Simulation summary

At the PBEsol level, cubic CuRh (Pm-3m) shows a computed band gap of 0.0 eV.
According to HSE03, rhombohedral AgMg2O6Cl (R3) has a computed band gap of 0.0 eV.